{"formula": "calcium zirconium nitride (CaZrN2)", "sg": "I41/amd, No. 141", "xc": "r²SCAN", "calculated least direct gap [eV]": 0.38}
{"formula": "barium bismuth oxide (Ba2Bi2O5)", "sg": "Pbam, No. 55", "xc": "HSEsol", "net magnetic moment [μB/atom]": 0.00}
{"formula": "strontium zinc silicide (Sr7Zn5Si5)", "sg": "P-6m2, No. 187", "xc": "r2SCAN+rVV10", "density [g/cm³]": 3.85, "energy above competing phases [meV/atom]": 20, "cohesive energy [eV/atom]": 3.17, "states at Fermi level [per eV per atom]": 0.28}
{"formula": "strontium beryllium tin oxide (SrBe4SnO7)", "sg": "F-43m, No. 216", "case": "neutral O-site vacancy (V(O))", "xc": "r2SCAN+rVV10", "change of the net moment by a vacancy [μB]": 0.00}
{"formula": "magnesium cadmium hafnium sulfide (MgCdHfS4)", "sg": "Imma, No. 74", "xc": "DD-RSH-CAM with spin-orbit coupling", "calculated excess of the least direct gap over the band gap by DD-RSH-CAM [eV]": 0.00}
{"formula": "gadolinium tantalate", "sg": "P2/c, No. 13", "xc": "r2SCAN+rVV10", "shear modulus [GPa]": 77, "Young's modulus [GPa]": 199}
{"formula": "lithium strontium arsenide (LiSrAs)", "sg": "P-6m2, No. 187", "xc": "r²SCAN", "net magnetic moment [μB/atom]": 0.00}
{"formula": "Mo2FeAl3 intermetallic", "sg": "R-3m, No. 166", "xc": "r2SCAN, from the Fermi surface", "mean plasma frequency [eV]": 3.68}
{"formula": "gallium aluminum telluride (GaAlTe2)", "sg": "Cm, No. 8", "xc": "HSE06", "calculated least direct gap [eV]": 2.10, "calculated band gap with spin-orbit coupling [eV]": 1.95}
{"formula": "La3CuSiS7", "sg": "P63", "case": "(10-10) surface", "xc": "r²SCAN", "surface energy [J/m2]": 0.66}
{"formula": "TaSi2", "sg": "Fddd", "xc": "r²SCAN", "density [g/cm³]": 9.02, "energy above competing phases [meV/atom]": 32, "cohesive energy [eV/atom]": 6.19, "states at Fermi level [per eV per atom]": 0.23, "experiment": "TaSi2 (P6222): density 9.14 g/cm³ (given as specific gravity)"}
{"formula": "cesium calcium chloride (CsCa2Cl5)", "sg": "Cmmm, No. 65", "case": "(100) facet", "xc": "r2SCAN+rVV10", "ionization energy [eV]": 6.66}
{"formula": "IrPd11Au4Sn12Sb4", "sg": "Cm, No. 8", "xc": "r²SCAN", "volume [Å³/atom]": 20.8}
{"formula": "magnesium tin selenide (MgSnSe2)", "sg": "Pnma, No. 62", "xc": "r2SCAN+rVV10", "volume [Å³/atom]": 27.0}
{"formula": "Zn2SiO4", "sg": "I-42d", "case": "neutral O vacancy", "xc": "HSE06", "change of the net moment by a vacancy [μB]": 0.00}
{"formula": "KCuSi10O21", "sg": "P2/c, No. 13", "xc": "r2SCAN+rVV10", "net magnetic moment [μB/atom]": 0.00}
{"formula": "LuScAs2", "sg": "P63mc", "case": "(10-10) surface", "xc": "r²SCAN", "work function [eV]": 4.55}
{"formula": "CaSi4O9", "sg": "P321, No. 150", "xc": "r²SCAN", "formation energy [eV/atom]": -3.02}
{"formula": "GdCuHg2Cd12S16", "sg": "I-42m, No. 121", "xc": "r2SCAN+rVV10", "remark": "the magnetic order is undecided", "largest atomic moment [μB]": 6.97, "magnetisation [T]": 0.10, "lead of parallel spins over the best other order [meV per magnetic atom]": -1}
{"formula": "magnesium mercury oxide (MgHgO2)", "sg": "R-3m, No. 166", "xc": "HSE06", "calculated least direct gap [eV]": 3.65, "calculated band gap with spin-orbit coupling [eV]": 3.04}
{"formula": "Ta8W7Au6", "sg": "C2/m", "xc": "r²SCAN", "volume [Å³/atom]": 17.0}
{"formula": "ZrTiIn2 intermetallic", "sg": "I4/mmm, No. 139", "xc": "r²SCAN", "calculated band gap [eV]": 0.00}
{"formula": "Ba3La2GeS4", "sg": "Cm", "case": "(010) surface", "xc": "r²SCAN", "ionization energy [eV]": 2.86}
{"formula": "Nb2Ni3Pd3 intermetallic", "sg": "P21/m, No. 11", "xc": "r²SCAN", "density [g/cm³]": 10.27, "energy above competing phases [meV/atom]": 56, "cohesive energy [eV/atom]": 5.20, "states at Fermi level [per eV per atom]": 0.40}